Q: What does r2SCAN give for substitutional Ru on the Ni site at the Σ7(321)[-111] symmetric tilt grain boundary in CsCl-type NiAl (GB solute coverage = 3.26 atoms nm⁻²)?
A: The closest Ru-Al approach is 2.44 Å, the closest Ru-Ni approach is 2.77 Å, the Q_Bader of solute Ru is -2.62 e and the change in grain boundary normal expansion with respect to the clean boundary is 0.01 Å.